1. CaPtIn in Pnma, (210) surface: r2SCAN meta-GGA (remark: on (210), O next to Ca, H to Pt) E_FS(H2O dissociation, adjacent fragments, r²SCAN) -1.37 eV
2. SmCo4Sn6 in I-42m, (001) surface: r2SCAN meta-GGA (remark: on (001), O next to Sm and Sn, H to Co and Sm) E_FS(H2O dissociation, adjacent fragments, r²SCAN) -1.24 eV
3. Hf5ZrN5 in C2/m, (010) surface: r2SCAN meta-GGA (remark: on (010), next to Hf) E_FS(H2O dissociation, adjacent fragments, r²SCAN) -2.93 eV
4. Ti6SiC4 in Cmcm, (130) facet: r2SCAN meta-GGA (remark: on (130), O next to Ti, H to C) E_FS(H2O dissociation, adjacent fragments, r²SCAN) -2.52 eV
5. BaAu3Ge in I4mm, (112) surface: r2SCAN meta-GGA (remark: on the Ge side of (112), O next to Ba and Ge, H to Ge) E_FS(H2O dissociation, adjacent fragments, r²SCAN) -0.55 eV
6. CoPd7 in I4/mmm, (114) facet: r2SCAN meta-GGA (remark: on (114), O next to Co and Pd, H to Pd) E_FS(H2O dissociation, adjacent fragments, r²SCAN) -0.45 eV
7. La2Ir3Al5 in Ibam, (010) facet: r2SCAN meta-GGA (remark: on (010), O next to Al and La, H to Ir) E_FS(H2O dissociation, adjacent fragments, r²SCAN) -2.38 eV
8. Hf4C3N in R-3m, (01-18) facet: r2SCAN meta-GGA (remark: on (01−18), O next to Hf, H to C) E_FS(H2O dissociation, adjacent fragments, r²SCAN) -1.54 eV
9. Ti4Ta2C5 in C2/m, (131) facet: r2SCAN meta-GGA (remark: on (131), O next to Ta and Ti, H to C) E_FS(H2O dissociation, adjacent fragments, r²SCAN) -1.43 eV
10. ZrPt2Cu in Pmmn, (100) facet: r2SCAN meta-GGA (remark: on (100), O next to Zr, H to Cu, Pt and Zr) E_FS(H2O dissociation, adjacent fragments, r²SCAN) -1.62 eV
11. YRu2B2 in Fddd, (111) facet: r2SCAN meta-GGA (remark: on (111), O next to Y, H to Ru) E_FS(H2O dissociation, adjacent fragments, r²SCAN) -1.90 eV
12. Na3ZnSb3 in C2/m, (20-1) surface: r2SCAN meta-GGA (remark: on (20−1), O next to Na and Zn, H to Sb) E_FS(H2O dissociation, adjacent fragments, r²SCAN) -0.22 eV
13. ordered Mg0.5Zn0.5Ag in Fm-3m, (110) facet: r2SCAN meta-GGA (remark: on (110), O next to Mg and Zn, H to Ag and Mg) E_FS(H2O dissociation, adjacent fragments, r²SCAN) -0.85 eV
14. Fe2Co13 in P-1, (-113) surface: r2SCAN meta-GGA (remark: on (−113), nearest to Co) E_FS(H2O dissociation, adjacent fragments, r²SCAN) -1.47 eV
15. HfZr2N in Cmc21, (010) surface: r2SCAN meta-GGA (remark: on (010), next to Hf and Zr) E_FS(H2O dissociation, adjacent fragments, r²SCAN) -3.58 eV
16. YZr in Pbcm, (100) surface: r2SCAN meta-GGA (remark: on (100), O next to Y, H to Y and Zr) E_FS(H2O dissociation, adjacent fragments, r²SCAN) -3.00 eV
17. ordered Hf0.25Zr0.75 in P63/mmc, (20-21) facet: r2SCAN meta-GGA (remark: on (20−21), O next to Zr, H to Hf and Zr) E_FS(H2O dissociation, adjacent fragments, r²SCAN) -3.32 eV
18. ordered Hf0.5Zr0.5 in P-6m2, (10-11) facet: r2SCAN meta-GGA (remark: on the Hf side of (10−11), next to Hf and Zr) E_FS(H2O dissociation, adjacent fragments, r²SCAN) -3.54 eV
19. Li3Zn2Ga9 in Immm, (013) facet: r2SCAN meta-GGA (remark: on (013), O next to Ga and Li, H to Ga) E_FS(H2O dissociation, adjacent fragments, r²SCAN) -1.01 eV
20. C49 HfGe2, (010) facet: r2SCAN meta-GGA (remark: on (010), O next to Hf, H to Ge) E_FS(H2O dissociation, adjacent fragments, r²SCAN) -0.56 eV
21. ordered Ta0.25Nb0.75C in Cmmm, (201) facet: r2SCAN meta-GGA (remark: on (201), O next to Ta, H to C) E_FS(H2O dissociation, adjacent fragments, r²SCAN) -0.59 eV
22. Hf2Ti2C3 in C2/m, (31-1) facet: r2SCAN meta-GGA (remark: on (31−1), O next to Hf and Ti, H to C) E_FS(H2O dissociation, adjacent fragments, r²SCAN) -2.27 eV
23. Li7Hg2 in P-3m1, (10-12) facet: r2SCAN meta-GGA (remark: on (10−12), nearest to Li) E_FS(H2O dissociation, adjacent fragments, r²SCAN) -2.60 eV
24. UNi4Pt in F-43m, (111) facet: r2SCAN meta-GGA (remark: on the Pt side of (111), O next to Ni and U, H to Ni and Pt) E_FS(H2O dissociation, adjacent fragments, r²SCAN) -1.55 eV
25. Hf2TiSi2 in P4/mbm, (001) facet: r2SCAN meta-GGA (remark: on the Hf side of (001), next to Hf) E_FS(H2O dissociation, adjacent fragments, r²SCAN) -3.88 eV
26. LaZrN2 in R-3m, (10-14) surface: r2SCAN meta-GGA (remark: on (10−14), O next to La and Zr, H to N) E_FS(H2O dissociation, adjacent fragments, r²SCAN) -1.63 eV
27. HfPd5 in Cmmm, (131) facet: r2SCAN meta-GGA (remark: on (131), O next to Hf, H to Pd) E_FS(H2O dissociation, adjacent fragments, r²SCAN) -1.78 eV
28. TiPd3In in P4/mmm, (110) facet: r2SCAN meta-GGA (remark: on (110), next to Ti) E_FS(H2O dissociation, adjacent fragments, r²SCAN) -2.83 eV
29. Ag5Ga2 in C2/c, (201) facet: r2SCAN meta-GGA (remark: on (201), O next to Ga, H to Ag and Ga) E_FS(H2O dissociation, adjacent fragments, r²SCAN) 0.33 eV
30. TiGeSi in Cmcm, (010) facet: r2SCAN meta-GGA (remark: on (010), next to Ge and Ti) E_FS(H2O dissociation, adjacent fragments, r²SCAN) -0.09 eV
31. Ti3AlN in Pm-3m, (100) facet: r2SCAN meta-GGA (remark: on the TiAl side of (100), O next to Ti, H to Al and Ti) E_FS(H2O dissociation, adjacent fragments, r²SCAN) -1.62 eV
32. umangite (Cu3Se2), (001) facet: r2SCAN meta-GGA (remark: on (001), O next to Cu, H to Se) E_FS(H2O dissociation, adjacent fragments, r²SCAN) 1.14 eV